| compound | symmetry | experiment | method | result |
|---|---|---|---|---|
| orthorhombic Sc11Rh4Al9 | Cmmm, #65 | - | r2SCAN | density 4.26 g/cm³; energy above competing phases 23 meV/atom; cohesive energy 4.81 eV/atom; states at Fermi level 0.47 per eV per atom |
| tetragonal chromium monoboride | - | density = 6.14 g/cm³ (tetragonal, theoretical density) | PBEsol | density 6.42 g/cm³; energy above competing phases -67 meV/atom; states at Fermi level 0.50 per eV per atom |
| Ti6BN3 | P21/m | - | r2SCAN | density 4.96 g/cm³; energy above competing phases 98 meV/atom; cohesive energy 6.22 eV/atom; states at Fermi level 0.48 per eV per atom |
| rhombohedral ZnSb2Te4 | R-3m, #166 | - | r²SCAN+rVV10 | density 6.48 g/cm³; energy above competing phases 75 meV/atom; cohesive energy 2.64 eV/atom |
| tetragonal lithium aluminum diselenide | I-42d, #122 | - | r²SCAN+rVV10 | density 3.48 g/cm³; energy above competing phases -94 meV/atom; cohesive energy 3.94 eV/atom |
| monoclinic BaNi3As2 | C2/m, #12 | - | r2SCAN | density 7.13 g/cm³; energy above competing phases 53 meV/atom; cohesive energy 4.19 eV/atom; states at Fermi level 0.79 per eV per atom |
| monoclinic potassium hexabromostannate(IV) | - | K2SnBr6 (phase not stated): density = 3.783 g/cm³ | r²SCAN+rVV10 | density 3.90 g/cm³; energy above competing phases -70 meV/atom; cohesive energy 2.94 eV/atom |
| rhombohedral Mg15BeB144N16 | R3m, #160 | - | r2SCAN | density 2.59 g/cm³; energy above competing phases 6 meV/atom; cohesive energy 6.09 eV/atom |
| monoclinic Y2Zr3Si4 | P2_1/c, #14 | - | r2SCAN | density 5.15 g/cm³; energy above competing phases -27 meV/atom; cohesive energy 5.83 eV/atom; states at Fermi level 0.61 per eV per atom |
| rhombohedral BiTe7S16 | R-3m, #166 | - | HSE06+D3 | density 4.79 g/cm³; energy above competing phases 168 meV/atom |
| VS2I2 | P-1 | - | r²SCAN+D4 | density 4.36 g/cm³ |
| ZrPtCd | P63/mmc | - | r2SCAN | density 11.65 g/cm³; energy above competing phases 1 meV/atom; cohesive energy 4.95 eV/atom; states at Fermi level 0.48 per eV per atom |
| orthorhombic CaTiO3 | Pnma | density = 4.05 g/cm³ | r²SCAN+rVV10 | density 4.08 g/cm³; energy above competing phases -41 meV/atom; cohesive energy 6.65 eV/atom |
| La2ZnSi | P21/m | - | r2SCAN | density 5.74 g/cm³; energy above competing phases 15 meV/atom; cohesive energy 4.09 eV/atom; states at Fermi level 0.56 per eV per atom |
| In27As26N | P1 | - | HSE06 | density 5.60 g/cm³; energy above competing phases 23 meV/atom |
| tetragonal Ag3GeS4 | I-42m, #121 | - | r²SCANh | density 4.87 g/cm³; energy above competing phases 63 meV/atom |
| tetragonal Ga2SiTe | I-42d, #122 | - | r2SCAN | density 4.75 g/cm³; energy above competing phases 24 meV/atom; cohesive energy 3.35 eV/atom |
| CuAu-ordered AgInSe2 | P-4m2 | AgInSe2 (I-42d): cohesive energy = 3.122 eV per atom (mass spectrometry); AgInSe2 (chalcopyrite, I-42d): density = 5.82 g/cm³ (298 K) | r2SCAN | density 5.64 g/cm³; energy above competing phases 12 meV/atom; cohesive energy 3.11 eV/atom |
| Heusler LiNi2Ge | Fm-3m | - | r2SCAN | density 7.38 g/cm³; energy above competing phases 6 meV/atom; cohesive energy 4.01 eV/atom; states at Fermi level 0.59 per eV per atom |
| rhombohedral VMoO2 | R-3m, #166 | - | r2SCAN | density 6.61 g/cm³; energy above competing phases 306 meV/atom; cohesive energy 5.74 eV/atom; states at Fermi level 0.51 per eV per atom |
| cubic titanium monoarsenide | Fm-3m, #225 | - | r2SCAN | density 5.87 g/cm³; cohesive energy 4.74 eV/atom; states at Fermi level 0.623 per eV per atom |
| GdPb | P4/mmm | - | r2SCAN | density 10.67 g/cm³; energy above competing phases 16 meV/atom; cohesive energy 4.06 eV/atom; states at Fermi level 0.43 per eV per atom |
| rhombohedral GaSiTe | R-3m, #166 | - | r²SCAN+rVV10 | density 4.69 g/cm³; energy above competing phases 25 meV/atom; cohesive energy 3.70 eV/atom |
| orthorhombic NiVO4 | Cmcm, #63 | - | r2SCAN | density 4.38 g/cm³ |
| Hf2AlN MAX phase | - | - | PBEsol | density 10.72 g/cm³; energy above competing phases 5 meV/atom; states at Fermi level 0.33 per eV per atom |
| AuAlSe2 | P42/m | - | r²SCAN+rVV10 | density 5.77 g/cm³; energy above competing phases 66 meV/atom; cohesive energy 3.82 eV/atom |
| orthorhombic Mo2IrB2 | Pnnm, #58 | - | revTPSS | density 12.17 g/cm³; states at Fermi level 0.49 per eV per atom |
| tetragonal Sr3ZrO5 | I4/mcm, #140 | - | r²SCAN+rVV10 | density 5.04 g/cm³; energy above competing phases 223 meV/atom; cohesive energy 6.05 eV/atom |
| monoclinic Sr2NdTaO6 | P2_1/c, #14 | - | r2SCAN | density 6.70 g/cm³; energy above competing phases -8 meV/atom |
| hexagonal SnTa3S6 | P6_3/mcm, #193 | - | r2SCAN | density 6.69 g/cm³; energy above competing phases -34 meV/atom; cohesive energy 5.62 eV/atom; states at Fermi level 0.25 per eV per atom |
| monoclinic Cu8Zn2Si | C2/m, #12 | - | r2SCAN | density 8.50 g/cm³; energy above competing phases 14 meV/atom; cohesive energy 3.59 eV/atom; states at Fermi level 0.26 per eV per atom |
| monoclinic Ag2BeSiSe4 | Pc, #7 | - | r2SCAN | density 5.26 g/cm³; energy above competing phases 20 meV/atom; cohesive energy 3.52 eV/atom |